{"compound": "CaIrAl5Ga", "space_group": "P4mm", "method": "r²SCAN", "volume [Å³/atom]": 18.8}
{"compound": "Ga6NP2As3", "space_group": "Pm", "system": "point defect Al_Ga (site 6 of 6), 1 out of 12", "method": "HSE", "remark": "doubtful: it includes the strain energy of another functional's geometry", "substitution energy [eV]": -0.37}